[HSE06 hybrid DFT] Ho2S3 (No. 62) (remark: 4f levels left out): calculated electronic band gap = 1.35 eV [experiment: Ho2S3 (monoclinic, P21/m): band gap = 2.58 eV]
[HSE06 hybrid DFT] RbY2AgS4 (No. 63): calculated electronic band gap = 2.26 eV
[HSE06 hybrid DFT] ZnInSnS4 (No. 74): calculated electronic band gap = 0.00 eV
[HSE06 hybrid DFT] Li3CuV4O12 (No. 5): calculated electronic band gap = 1.94 eV
[HSE06 hybrid DFT] KAg2NbBr8 (No. 2): calculated electronic band gap = 0.94 eV
[HSE06 hybrid DFT] La2AgP2O (No. 12): calculated electronic band gap = 0.57 eV
[HSE06 hybrid DFT] Cs2PrErSe4 (No. 10) (remark: 4f levels left out): calculated electronic band gap = 2.53 eV
[HSE06 hybrid DFT] SrGa2Si2O8 (P21/c): calculated electronic band gap = 5.97 eV
[HSE06 hybrid DFT] Ag2Au6Si (No. 189): calculated electronic band gap = 0.00 eV
[HSE06 hybrid DFT] CsSrDyCl6 (No. 149) (remark: 4f levels left out): calculated electronic band gap = 6.99 eV
[r2SCAN meta-GGA] Pd5Ag2 (No. 166): calculated electronic band gap = 0.00 eV
[r2SCAN meta-GGA] LaYbSn (No. 139): calculated electronic band gap = 0.00 eV
[r2SCAN meta-GGA] Ti6FeRu (No. 139): calculated electronic band gap = 0.00 eV
[HSE06 hybrid DFT] CsCuNiCl6 (No. 5): calculated electronic band gap = 0.96 eV
[HSE06 hybrid DFT] Sc6Te2Se (No. 12): calculated electronic band gap = 0.00 eV
[HSE06 hybrid DFT] Ag2BiScS4 (No. 10): calculated electronic band gap = 1.49 eV
[HSE06 hybrid DFT] CoTcCl6 (No. 12): calculated electronic band gap = 2.97 eV
[HSE06 hybrid DFT] Ra2Fe2OSe2F2 (No. 139): calculated electronic band gap = 3.13 eV
[HSE06 hybrid DFT] Ag2MnAlSe4 (No. 82): calculated electronic band gap = 0.00 eV
[r2SCAN meta-GGA] Ba3Ga2Ge2 (No. 71): calculated electronic band gap = 0.00 eV
[HSE06 hybrid DFT] FeSiP6 (C2/m): calculated electronic band gap = 0.20 eV
[HSE06 hybrid DFT] K3Sr(BO3)2 (No. 164): calculated electronic band gap = 0.00 eV
[HSE06 hybrid DFT] K2CaThF8 (No. 119): calculated electronic band gap = 9.09 eV
[HSE06 hybrid DFT] RhRuTaO6 (No. 102): calculated electronic band gap = 1.78 eV
[HSE06 hybrid DFT] Hg3BeTe4 (No. 215): calculated electronic band gap = 0.93 eV
[r2SCAN meta-GGA] Mg3Rh4Bi (No. 166): calculated electronic band gap = 0.00 eV
[HSE06 hybrid DFT] RbAuSe2 (No. 127): calculated electronic band gap = 1.77 eV
[r2SCAN meta-GGA] Ca2Mg2Pd15 (No. 166): calculated electronic band gap = 0.00 eV
[HSE06 hybrid DFT] CaFeZr2N4 (Cmcm): calculated electronic band gap = 0.00 eV
[r2SCAN meta-GGA] Ir2VIn (No. 123): calculated electronic band gap = 0.00 eV
[HSE06 hybrid DFT] Rb2PdBr3F (No. 38): calculated electronic band gap = 2.55 eV
[r2SCAN meta-GGA] ZrCoRuIn (No. 216): calculated electronic band gap = 0.00 eV